r2SCAN gives Ta on Zr's site next to a vacancy of O in monoclinic ZrO2 (P21/c) (charge +1, on the O site with 4 Zr at 2.15 to 2.27 Å) (remark: such values missed their lab check) an initial-state O 1s core-level binding energy shift relative to the pristine crystal for an atom 3.2 Å from the defect center of 0.22 eV, an initial-state O 1s BE shift vs. pristine bulk (one atom at 3.4 Å from the defect center, lower-valued of 2 distinct environments there) of 0.14 eV, an O 1s BE(defective) − BE(pristine), initial state only, single atom, higher-valued of 2 kinds of site at 3.4 Å from the defect centre of 0.29 eV, an initial-state O 1s core-level binding energy shift relative to the pristine crystal for an atom 3.5 Å from the defect center of 0.19 eV, an initial-state O 1s core-level binding energy shift relative to the pristine crystal for an atom 3.9 Å from the defect center of 0.14 eV and an initial-state O 1s core-level binding energy shift relative to the pristine crystal for an atom 4.0 Å from the defect center of 0.19 eV.